With LDA, we obtain for CeCu2Sn2 in No. 139 a magnetic moment of 0.14 μB per atom.